First-principles data

La2CrN4 (space group Pnma), (001) surface, ending in La over 2 N, from the bulk band edges | hybrid DFT (HSE06) | electron affinity: 1.07 eV
karrooite (MgTi2O5), (100) facet, MgTi2O5 termination above MgTi2O5, from the bulk band edges | DFT (r2SCAN) | electron affinity: 3.74 eV
Bi4Sb2S9(11-2) surface (space group No. 15), 3 S termination above 3 S and Bi4Sb2, from the bulk band edges | hybrid DFT (HSE06) | electron affinity: 3.66 eV
Ag2GaAlSe4 (space group I-4), (110) surface, ending in Se over AgAl, from the bulk band edges | hybrid DFT (HSE06) | electron affinity: 4.33 eV
Ba2SrO3(10-11) surface (space group No. 164), half a layer of Ba termination above O and Ba, from the bulk band edges | DFT (r2SCAN) | electron affinity: 0.19 eV
CsCoCl3·2H2O (space group Pcca), (001) surface, ending in 2 H over 2 Cl, from the bulk band edges | hybrid DFT (HSE06) | electron affinity: 2.09 eV
red HgI2(113) surface, I termination above Hg, from the bulk band edges | r2SCAN+rVV10 | electron affinity: 4.94 eV
CuC4ONH7Cl(110) surface (space group No. 12), O termination above H, from the bulk band edges | r2SCAN+rVV10 | electron affinity: 2.59 eV
Ba3(BO3)P(11-24) surface (space group No. 194), O termination above Ba, from the bulk band edges | DFT (r2SCAN) (remark: The ionisation energy lies outside the usual range, so it may be wrong) | electron affinity: -0.08 eV
Zr2Ru3Sb2(01-12) surface (space group No. 160), Ru termination above 2 Zr, from the bulk band edges | hybrid DFT (HSE06) | electron affinity: 2.47 eV
Cu2ZnSiS4(010) surface (space group No. 31), Cu2S2 termination above SiS, from the bulk band edges | hybrid DFT (HSE06) | electron affinity: 3.06 eV
tetragonal Mg2CoH5(100) surface, 2 H termination above Mg2CoH, from the bulk band edges | hybrid DFT (HSE06) | electron affinity: 2.97 eV